With r²SCAN+rVV10, we obtain for initially bare α-Al2O3(1-102), after replacing 6.6 O per nm² by S (1.22 nm² cell) (remark: a rebuilt layer, which a real surface needn't reach; from a provisional projection) a ⟨ICOHP⟩ of S–Al bonds, added S bound to 3 Al of -4.82 eV and a mean ICOBI per S–Al bond, added S with 3 Al neighbors of 0.66.